[HSE] YbAu2Si2 (I4/mmm, #139), (100) surface, 4.3 Å thick film (remark: doubtful: it includes the strain energy of another functional's geometry): surface energy σ = 1.0 J m-2